Computed values

According to LDA, a neutral barium vacancy (8-fold site) in Ba₃GeO₅ (#140) (36-atom host supercell, chemical potentials taken from the elemental phases) has a formation energy of 7.5 eV. According to PBE, a neutral tellurium vacancy (site 5 of 5) in In₇Te₁₀ (#155) (34-atom host supercell, In-rich regime) (remark: doubtful: it includes the strain energy of another functional's geometry) has a formation energy of 0.9 eV. According to LDA, a neutral indium vacancy in GaInSb₂ (#156) (36-atom host supercell, chemical potentials taken from the elemental phases) (remark: doubtful) has a formation energy of 1.7 eV. At the SevenNet-l3i5 (machine-learned potential) level, a neutral aluminum vacancy in AlNbO₄ (#65) (+2% equibiaxial strain parallel to (001) ({001} of the underlying tetragonal lattice), 24-atom simulation cell, pure elements as reservoirs) shows a formation energy of 11.1 eV. According to LAK, a neutral strontium vacancy (next to 3 Ba and 9 Sr) in BaSr₄ (#166) (35-atom host supercell, Sr-rich regime) (remark: doubtful: it includes the strain energy of another functional's geometry) has a formation energy of 1.0 eV. According to r2SCAN, a neutral scandium vacancy in ScAlO₃ (#161) (40-atom host supercell, chemical potentials taken from the elemental phases) (remark: doubtful: it includes the strain energy of another functional's geometry) has a formation energy of 13.7 eV. At the PBEsol level, a neutral Se vacancy in zinc-blende ZnSe (F-43m) (32-atom cell, Se-rich) shows a formation energy of 3.6 eV. At the PBEsol level, a neutral silver vacancy in AgSn₂ (#225) (24-atom host supercell, Ag-rich regime) (remark: doubtful: it includes the strain energy of another functional's geometry) shows a formation energy of 0.7 eV.